DFT results

Calculations on RuCu3Al3 [#160] with vdW-DF2 yield a cell volume per atom of 14.8 A^3/atom. Calculations on C13H17I2N5O2Pt [#2] with BEEF-vdW (remark: doubtful) yield a mh* (harmonic average over directions) of 4.069 m₀. Calculations on Zr2FeIn3 [#194] (in the unit cell of Zr2FeAl3) with LDA yield a mean density of states in a window of roughly ±0.4 eV centred on EF of 0.835 states/eV per atom. With PET-OMAD-S (machine-learned potential), we obtain for NaZn4As3 [R-3m] a formation enthalpy of -0.22 eV/atom. With LDA, we obtain for Ti3Mo2C2N3 [#160] (pressurized to 8 GPa) a mean density of states in a window of roughly ±0.2 eV centred on EF of 0.425 states/eV per atom. With HISS, we obtain for CoPd [P4/nmm] a calculated Eg of 0.00 eV. As measured, Pd0.5Co0.5 (alloy) has a band gap of 0 eV (metallic, no gap). With r2SCAN, we obtain for Co2PtNi [#38] ((100) biaxial strain, ε = -1.5%) a maximum spin magnetic moment on a single atom of 2.034 μB. With AM05, we obtain for AgCd2InSe4 [#121] a formation enthalpy of -0.44 eV/atom. With PBEsol, we obtain for LaInSe2 [R3m] a cell volume per atom of 30.5 A^3/atom. With DD-r2SCANH, we obtain for germanium tetrafluoride [#15] a calculated min. direct gap of 13.10 eV. Calculations on CsScSSe [#160] with SCAN+rVV10 yield a formation enthalpy of -1.93 eV/atom. With r2SCAN, we obtain for Hg2Cd2S2TeSe [#123] a formation enthalpy of -0.28 eV/atom.